Computed values

Calculations on IrCoNi2Al4 in Fmmm with rMS-RPBEl yield a density of states within about 0.4 eV of the Fermi energy of 0.480 states/eV per atom.
Calculations on Au8In2SnPbSb4 in Cmmm (+1.5% shear strain between [100] and [010]) with DFT (PBEsol) yield a density of states within about 0.4 eV of the Fermi energy of 0.432 states/eV per atom, an E(ε) − E(0) of -0.025 meV per atom and a shear stress component of -0.023 GPa.
With DFT (r2SCAN), we obtain for Y4AuAsSe2 in P-1 a density of states within about 0.4 eV of the Fermi energy of 0.521 states/eV per atom and an energy relative to the P2/m ordering of -5.818 meV per atom.
With r²SCAN+SOC, we obtain for Rh2Pt4In7Sn in Pm (-0.8% uniaxial strain along [100]) a density of states within about 0.4 eV of the Fermi energy of 0.461 states/eV per atom.
With DFT (PBEsol), we obtain for CdCu7O8 in P3m1 a density of states within about 0.4 eV of the Fermi energy of 1.032 states/eV per atom.
Calculations on Si2SbTe2Se in Pm (on the lattice of Ge2SbTe2Se) with optB88-vdW yield a density of states within about 0.4 eV of the Fermi energy of 0.251 states/eV per atom.
With DFT (r2SCAN), we obtain for Zr3TaSb2As2 in P-6m2 a density of states within about 0.4 eV of the Fermi energy of 0.392 states/eV per atom.
Calculations on bilayer strontium ruthenate in I4/mmm with vdW-DF yield a density of states within about 0.4 eV of the Fermi energy of 0.452 states/eV per atom, a spin polarization P close to the Fermi level of -23.20 % and a largest local spin magnetic moment μ_spin of 1.149 μB.
Calculations on FePdSe4 in P21/c with WC yield a density of states within about 0.4 eV of the Fermi energy of 0.639 states/eV per atom.
With DFT-LDA, we obtain for Zr2VAl3 in R-3m (spins ferromagnetic) a density of states within about 0.4 eV of the Fermi energy of 0.913 states/eV per atom and a largest local spin magnetic moment μ_spin of 0.000 μB.
Calculations on TaWMo2Se8 in P-6m2 (-1.5% biaxial strain in the (0001) plane) with GFN1-xTB (tight binding) (remark: doubtful: it relaxed to a cell whose proportions differ from the given one's by over 8%) yield a density of states within about 0.4 eV of the Fermi energy of 0.391 states/eV per atom, an E(ε) − E(0) of 4.769 meV per atom and an average of the two in-plane principal stresses (tension taken as positive) of -2.685 GPa.
With DFT (PBEsol), we obtain for Sr2HfAsO6 in P21/c a density of states within about 0.4 eV of the Fermi energy of 0.186 states/eV per atom.
With PBEsol+SOC, we obtain for Hf3Ta2WN6 in P3m1 a density of states within about 0.4 eV of the Fermi energy of 0.324 states/eV per atom.
With DFT (r2SCAN), we obtain for Ag2SnGeSi2P6 in P1 (P1 order with 71% unlike pairs) a density of states within about 0.4 eV of the Fermi energy of 0.091 states/eV per atom.
Calculations on LuSe5 in Cmcm (on the lattice of ScSe5) with r²SCAN+D3(BJ) yield a density of states within about 0.4 eV of the Fermi energy of 0.339 states/eV per atom.
With AM05, we obtain for Al3B3Sb4As2 in P3m1 a density of states within about 0.4 eV of the Fermi energy of 0.141 states/eV per atom.
Calculations on Cu2SnSb in Amm2 with DFT (PBEsol) (remark: doubtful) yield a density of states within about 0.4 eV of the Fermi energy of 0.426 states/eV per atom.
With DFT (PBEsol), we obtain for Pb3MgSnSe5 in R-3m (R-3m order with 0% unlike pairs) a density of states within about 0.4 eV of the Fermi energy of 0.052 states/eV per atom and an energy relative to the R3m ordering of -4.217 meV per atom.
Calculations on In6O in R-3m with DFT (r2SCAN) yield a density of states within about 0.4 eV of the Fermi energy of 0.298 states/eV per atom.
Calculations on YLu2Sc3Pd6 in Immm (-0.5% uniaxial strain along [001]) with DFT (PBEsol) yield a density of states within about 0.4 eV of the Fermi energy of 0.661 states/eV per atom, an E(ε) − E(0) of 0.156 meV per atom and a uniaxial stress (tension positive) of -0.541 GPa.
Calculations on PbHg3Te4 in Cm with rMS-RPBEl (remark: doubtful: a label or description may not fit the structure that was computed) yield a density of states within about 0.4 eV of the Fermi energy of 0.232 states/eV per atom.
Calculations on VWS3Se in P3m1 with r²SCAN+D3(BJ)+SOC yield a density of states within about 0.4 eV of the Fermi energy of 0.190 states/eV per atom, a largest local spin magnetic moment μ_spin of 1.013 μB and a maximum absolute m_orb over all atomic sites of 0.007 μB.
With DFT (r2SCAN), we obtain for Sn3GeSi8 in Cm (-2.25% uniaxial strain along [001], other dimensions held) a density of states within about 0.4 eV of the Fermi energy of 0.083 states/eV per atom, an E(ε) − E(0) of 4.978 meV per atom and a uniaxial stress (tension positive) of -2.764 GPa.
With DFT (PBEsol), we obtain for CoPt4Fe3 in I4/mmm (remark: not the ground state; doubtful: the cells may be in different spin or electronic states, so their differences needn't come from the stated change) a density of states within about 0.4 eV of the Fermi energy of 0.812 states/eV per atom, a spin polarization P close to the Fermi level of -34.92 % and a largest local spin magnetic moment μ_spin of 3.008 μB.